First-principles data

monoclinic Al₄V (No. 11) / r²SCAN / energy relative to competing phases: 42 meV/atom / cohesive energy per atom: 4.04 eV/atom / electronic density of states at the Fermi level N(EF): 0.21 per eV per atom
tetragonal Hf₂GaAsSeS (No. 115) / r²SCAN (remark: with spin-orbit coupling) / energy relative to competing phases: 52 meV/atom
triclinic SnAl₃In₄Zn₂MgSbN₁₂ (No. 1) / r2SCAN+rVV10 / energy relative to competing phases: 29 meV/atom / cohesive energy per atom: 4.34 eV/atom
SrBiO2Cl (I4mm) / r2SCAN+rVV10 (remark: with spin-orbit coupling) / energy relative to competing phases: 41 meV/atom